Simulation summary

DFT (r2SCAN) run on 2H-AgAlO₂, aluminum-site iron, 1-in-8 replacement finished: lattice parameter along the a axis = 2.900 Å, lattice parameter c = 12.28 Å, mean dopant–neighbour distance over the 6 closest atoms = 2.002 Å, per-atom volume change ΔV/V0 = 1.587 %
DFT (LDA) run on Pt₇Ti (space group I4/mmm), (100)-oriented surface, film thickness 3.9 Å (remark: doubtful: it includes the strain energy of another functional's geometry) finished: E_surf = 2.78 J m-2
DFT (r2SCAN) run on AlGa₃Mg₂O₈ (space group R3̄m) finished: bulk modulus K = 191 GPa
DFT (PBEsol) run on Al₃Ti₄ (space group Cmmm) finished: volume per atom = 15.9 Å³/atom
DFT (LDA) run on AsS₆Sb₃ (space group Pmc2₁), 2D sheet, 2 ML (remark: doubtful) finished: conduction band minimum below the vacuum level = 5.07 eV
hybrid DFT (HSE06) run on PtSi₂Zr₂ (space group P4/mbm), (100)-oriented surface, film thickness 9.5 Å finished: DOS within ~0.2 eV of EF = 0.362 states/eV per atom
DFT (r2SCAN) run on ordered Si₁.₅Ge₀.₅C (space group Cm) finished: DOS within ~0.2 eV of EF = 0.165 states/eV per atom
hybrid DFT (HSE06) run on Ca2RuIrSn4 (space group Amm2), Fe substituting for Ir, 1 in 4 finished: substitutional energy = 1.69 eV
SCAN run on GeIr (space group Pnma) finished: DOS within ~0.4 eV of EF = 0.491 states/eV per atom
DFT (PBEsol) run on CoCu₂O₂Se₂Sr₂ (space group I4/mmm), (100)-oriented surface, film thickness 3.9 Å finished: magnetic moment = 0.29 μB per atom
hybrid DFT (HSE06) run on Ca₅O₆Sr (space group C2/m), (010)-oriented surface, film thickness 15.4 Å finished: conduction band minimum below the vacuum level = 1.17 eV
HISS run on Ga₅Mn₂ (space group P4/mbm), (100)-oriented surface, film thickness 8.7 Å finished: theoretical Eg = 0.00 eV
LDA+U run on PbVO3Cl (space group Pnma), neutral Pb interstitial, 48-atom cell finished: net spin magnetisation per cell = 2 μ_B, max. atomic spin moment ms = 0.930 μ_B
r2SCAN+D3(BJ) run on ordered HfS₀.₅Te₁.₅ (space group P3̄m1) finished: volume per atom = 29.1 Å³/atom
r2SCAN+SOC run on Mg₅Zr₄ (space group I4/mmm), (110)-oriented surface, film thickness 13.9 Å finished: workfunction = 3.74 eV
MS1 run on PPb₃Zr₅ (space group P6₃/mcm), phosphorus-site selenium, 1-in-4 replacement finished: DOS within ~0.4 eV of EF = 0.509 states/eV per atom
DFT (PBEsol) run on Al₄CoRu₃ (space group P4/mmm), cobalt-site platinum, 1-in-4 replacement finished: DOS within ~0.4 eV of EF = 0.652 states/eV per atom
GAM run on V3Co4Ga (space group Fmmm) finished: magnetic moment = 0.74 μB per atom
v2-sregTM run on KS₂Sm (space group R3̄m) finished: magnetic moment = 1.25 μB per atom
hybrid DFT (HSE06) run on La2Pd2Au3 (space group C2/m) finished: DOS within ~0.2 eV of EF = 0.358 states/eV per atom
hybrid DFT (HSE06) run on Ga₂PdRu (space group P4/mmm), (110)-oriented surface, film thickness 8.6 Å finished: theoretical Eg = 0.00 eV
DFT (PBEsol) run on ordered Ta₀.₂₅Nb₀.₇₅Mo (space group Pmmm), neutral missing molybdenum atom (next to 6 Nb and 2 Ta), supercell size: 32 atoms, reference: pure elements finished: energy of formation = 3.31 eV
DFT (PBEsol) run on CuGaHf₄ (space group P4/mcc) finished: volume per atom = 18.5 Å³/atom
DFT (r2SCAN) run on AgHfZr₄ (space group P4/mmm) finished: volume per atom = 22.1 Å³/atom